Task: estimate the PBEsol result for Cu self-diffusion along the Σ13 (510)[001] symmetric tilt grain boundary in fcc Cu (remark: the same calculation in r2SCAN missed its lab check; may depend on the cell's width).
Answer: migration barrier of the Cu self-interstitial (along [1-50]) 1.77 eV